DD-RSH-CAM predicts that an interstitial Pd atom in α-quartz SiO2 (remark: a lower state may be missing; this method missed its lab check on levels) has an E_ZPL (hole capture, initial charge 0) of 6.83 eV, a Franck–Condon shift for hole capture at charge 0 of 1.64 eV, an average vibrational quantum for hole capture by a center of charge 0 of 71 meV, a classical activation energy for non-radiative capture of a hole by the defect with charge 0 of 4.11 eV, a vertical emission energy for radiative hole capture by the 0 state of 5.19 eV and an emission linewidth at room temperature for hole capture by the 0 charge state of 0.86 eV.
transition-state theory on optB88-vdW//r²SCAN+rVV10 predicts that MoO2Cl2 adsorbed on a full inhibitor layer of hexanethiol (bound by HexSH → C6H13* + S* + ½ H2; 2.6 per nm²), less one molecule per cell, on bare Mo(110) slab (1.54 nm² periodic slab, gas held at 10 Pa) (remark: not checked against measurements; the inhibitors move aside, over an unknown barrier; with estimated vibrations) has a base-10 logarithm of the equilibrium fractional coverage of the intact adsorbate at 400 °C, without reactions of 0.0.
LDA predicts that tetragonal (P42/nmc) HfO2 with Gd on 3.12% of the cation sites and Ta on 3.12% of the cation sites (stress-free, one quasi-random Hf30GdTaO64 cell) (remark: not checked against measurements; the cell is held, and may deform if free) has an average ion-clamped dielectric constant ε_∞ of 5.23.
binary-encounter-Bethe (BEB) theory on Hartree-Fock orbitals with an ωB97M-V threshold predicts that gaseous CCl3I (name: trichloroiodomethane) (remark: not checked against measurements) has an ionization rate constant K_iz for Maxwellian electrons at T_e = 2 eV of 4.9e-16 m³/s, an ionization rate constant K_iz for Maxwellian electrons at T_e = 3 eV of 3.9e-15 m³/s, an ionization rate constant K_iz for Maxwellian electrons at T_e = 5 eV of 2.4e-14 m³/s and an ionization rate constant K_iz for Maxwellian electrons at T_e = 10 eV of 1.2e-13 m³/s.
r²SCAN+rVV10 predicts that Hf (single atom) / free-standing pristine 1L 1T-TiS2 (in its adsorbed configuration) (remark: this method missed its lab check) has a normal distance to the central plane of the 2D layer of 2.45 Å.
r2SCAN predicts that an N vacancy near the interface of SiO2 on the polar faces of GaN (interface 1: Ga-polar GaN(0001) against SiO2, site 1.3 Å into GaN with 4 Ga neighbours) (remark: one site in one model; the defect moves or rebonds away from this site; includes a wider rearrangement of the stack; the same calculation in HSE06 missed its lab check) has an effective electron correlation energy, U_eff, of the defect in charge state 0 of 0.36 eV, an effective electron correlation energy, U_eff, of the defect in charge state -1 of 1.23 eV and an effective electron correlation energy, U_eff, of the defect in charge state -2 of -0.14 eV.
rev-vdW-DF2 predicts that the COH adsorbate on Ru(10-15) has a net adsorbate charge (Bader partitioning of the electron density) of -0.52 e, a work function shift on adsorption at 1 adsorbate per 1.35 nm² of -0.04 eV and a maximum harmonic vibrational wavenumber of the adsorbate of 3504 cm-1.
r²SCAN+rVV10//rev-vdW-DF2 predicts that the reaction 3/2 MoSi2(s) + MoOCl4(g) → 1/2 Mo5Si3(s) + 1/2 SiO2(s) + SiCl4(g) (remark: this method missed its lab check, putting depositions too far uphill) has an electronic reaction energy ΔE_r of -3.98 eV, a ΔG at 200 °C with each gas at 1 bar of -3.83 eV, a ΔG at 300 °C with each gas at 1 bar of -3.80 eV and a ΔG at 400 °C with each gas at 1 bar of -3.78 eV.